We ran r2SCAN on an H atom (neighbours Zn at 1.67 Å (which has 4 O), In at 1.91 Å (5 O); nearest O at 2.31 and 2.31 Å) with the most spin in its sphere at interstitial H (charge 0; as H on metal; nearest metals Zn at 1.7 Å, In at 1.9 Å, Ga at 2.8 Å, Zn at 2.8 Å and In at 2.9 Å) in amorphous InGaZnO₄ (a-InGaZnO₄) (remark: a learned potential made the glass; the structure isn't a minimum in HSE06; this form is never the stable one in HSE06) and found that its Fermi contact term of the ¹H hyperfine interaction is 595 MHz, its ¹H hyperfine interaction along the principal axis of weakest coupling is 593 MHz, its principal ¹H hyperfine coupling constant of intermediate magnitude is 594 MHz and its ¹H A-tensor principal value (largest by absolute value) is 598 MHz.